DFT results

| crystal | case | method | remark | sublimation entropy ΔS_sub at 298 K and 1 bar [J/(mol K)] |
|---|---|---|---|---|
| sublimation Cu3(C5HF6N2)3(s) → Cu3(C5HF6N2)3(g) (C5HF6N2 has SMILES FC(F)(F)c1cc(C(F)(F)F)[n-]n1) | molecular solid, P-1, 2 f.u. per primitive cell | rev-vdW-DF2 | this method missed its lab check on differences between like compounds; probably too high, as the crystal has no thermal expansion or disorder; a very soft mode may overstate the entropy and pressure | 289 |